DFT results

Compound; Space group; System; Method; Remark; Result
rhombohedral magnesium nitride; R-3c; hole carriers; r2SCAN+SOC; -; "Seebeck coefficient at 600 K (doping 1e+18 per cm³) 737 μV/K; Seebeck coefficient at 600 K (doping 1e+19 per cm³) 540 μV/K; Seebeck coefficient at 600 K (doping 1e+20 per cm³) 347 μV/K; Seebeck coefficient at 600 K (doping 1e+21 per cm³) 184 μV/K"
HfZr2Pt4Sb4; I-42m; electrons; HSE06+SOC; -; "Seebeck coefficient at 600 K (doping 1e+18 per cm³) -475 μV/K; Seebeck coefficient at 600 K (doping 1e+19 per cm³) -284 μV/K; Seebeck coefficient at 600 K (doping 1e+20 per cm³) -145 μV/K; Seebeck coefficient at 600 K (doping 1e+21 per cm³) -92 μV/K"
orthorhombic LaMgB₃O₇; Cmme; hole carriers; r2SCAN+SOC; -; "Seebeck coefficient at 600 K (doping 1e+18 per cm³) 846 μV/K; Seebeck coefficient at 600 K (doping 1e+19 per cm³) 648 μV/K; Seebeck coefficient at 600 K (doping 1e+20 per cm³) 450 μV/K; Seebeck coefficient at 600 K (doping 1e+21 per cm³) 256 μV/K"
triclinic PbC₄NH₅S₂; P-1; hole carriers; r2SCAN+SOC; -; "Seebeck coefficient at 600 K (doping 1e+18 per cm³) 680 μV/K; Seebeck coefficient at 600 K (doping 1e+19 per cm³) 481 μV/K; Seebeck coefficient at 600 K (doping 1e+20 per cm³) 286 μV/K; Seebeck coefficient at 600 K (doping 1e+21 per cm³) 100 μV/K"
cubic Mg₆SiO₈; Fm-3m; conduction electrons; HSE06+SOC; -; "Seebeck coefficient at 600 K (doping 1e+18 per cm³) -462 μV/K; Seebeck coefficient at 600 K (doping 1e+19 per cm³) -267 μV/K; Seebeck coefficient at 600 K (doping 1e+20 per cm³) -102 μV/K"
BaAgAuSiTe4; C2; holes; HSE06+SOC; -; "Seebeck coefficient at 600 K (doping 1e+18 per cm³) 370 μV/K; Seebeck coefficient at 600 K (doping 1e+19 per cm³) 283 μV/K; Seebeck coefficient at 600 K (doping 1e+20 per cm³) 108 μV/K"
Ca2In2S5; P-3m1; holes; r2SCAN+SOC; The undoped crystal's own electrons and holes change the coefficient by 10 μV/K or more up to 10¹⁸ per cm³ at 900 K, and the second set's often at heavier doping and lower temperature too. Those values hang on the gap, and on giving electrons and holes the same relaxation time. r2SCAN usually makes a gap too narrow. HSE06 gives these bands a gap of 1.64 eV; "Seebeck coefficient at 600 K (doping 1e+18 per cm³) 634 μV/K; Seebeck coefficient at 600 K (doping 1e+19 per cm³) 436 μV/K; Seebeck coefficient at 600 K (doping 1e+20 per cm³) 243 μV/K; Seebeck coefficient at 600 K (doping 1e+21 per cm³) 67 μV/K"
monoclinic TeSe₂; P2₁; conduction electrons; r2SCAN+SOC; The undoped crystal's own electrons and holes change the coefficient by 10 μV/K or more up to 10¹⁹ per cm³ at 900 K, and the second set's often at heavier doping and lower temperature too. Those values hang on the gap, and on giving electrons and holes the same relaxation time. r2SCAN usually makes a gap too narrow. HSE06 gives these bands a gap of 1.25 eV; "Seebeck coefficient at 600 K (doping 1e+18 per cm³) -634 μV/K; Seebeck coefficient at 600 K (doping 1e+19 per cm³) -438 μV/K; Seebeck coefficient at 600 K (doping 1e+20 per cm³) -251 μV/K; Seebeck coefficient at 600 K (doping 1e+21 per cm³) -92 μV/K"
hexagonal silver hafnium fluoride Ag₂HfF₆; P-62m; hole carriers; r2SCAN+SOC; The holes are so heavy that they may hop rather than move in bands, which the calculation assumes; "Seebeck coefficient at 600 K (doping 1e+18 per cm³) 867 μV/K; Seebeck coefficient at 600 K (doping 1e+19 per cm³) 668 μV/K; Seebeck coefficient at 600 K (doping 1e+20 per cm³) 470 μV/K; Seebeck coefficient at 600 K (doping 1e+21 per cm³) 276 μV/K"
monoclinic calcium gallium nitride Ca₃Ga₂N₄; C2/c; conduction electrons; HSE06+SOC; -; "Seebeck coefficient at 600 K (doping 1e+18 per cm³) -418 μV/K; Seebeck coefficient at 600 K (doping 1e+19 per cm³) -228 μV/K; Seebeck coefficient at 600 K (doping 1e+20 per cm³) -85 μV/K"
Ca2Bi2Se5; P-3m1; holes; r2SCAN+SOC; The undoped crystal's own electrons and holes change the coefficient by 10 μV/K or more up to 10¹⁸ per cm³ at 600 K and up to 10¹⁹ at 900 K, and the second set's often at heavier doping and lower temperature too. Those values, of which some even have their sign reversed, hang on the gap, and on giving electrons and holes the same relaxation time. r2SCAN usually makes a gap too narrow. HSE06 gives these bands a gap of 0.72 eV; "Seebeck coefficient at 600 K (doping 1e+18 per cm³) 457 μV/K; Seebeck coefficient at 600 K (doping 1e+19 per cm³) 310 μV/K; Seebeck coefficient at 600 K (doping 1e+20 per cm³) 130 μV/K; Seebeck coefficient at 600 K (doping 1e+21 per cm³) 51 μV/K"
rhombohedral sodium thallium oxide NaTlO₂; R-3m; hole carriers; HSE06+SOC; -; "Seebeck coefficient at 600 K (doping 1e+18 per cm³) 848 μV/K; Seebeck coefficient at 600 K (doping 1e+19 per cm³) 650 μV/K; Seebeck coefficient at 600 K (doping 1e+20 per cm³) 454 μV/K; Seebeck coefficient at 600 K (doping 1e+21 per cm³) 269 μV/K"